Computed values

compound	symmetry	system	functional	remark	result
ordered Ge0.2Si0.8	R3m, #160	biaxially strained by -1.5% in the (0001) plane	DFT (PBE)	-	mean electron mass 0.26 m_e
MoMnZnAl9	P-6m2	-	DFT (PBE)	-	density of states within about 0.4 eV of the Fermi level 0.450 states/eV per atom; spin polarisation near the Fermi level -10.46 %; largest spin moment on one atom 1.529 μB
ScGaAl2N4	Cm	-3% uniaxial strain along [010]	DFT (PBEsol)	-	hole mass (harmonic mean over directions) 1.159 m_e; energy relative to the unstrained cell 8.751 meV/atom; uniaxial stress, positive in tension -8.091 GPa
Ba2PbSnSe6	P4/mmm, #123	-	DFT (PBEsol)	doubtful	density of states within about 0.2 eV of the Fermi level 0.591 states/eV per atom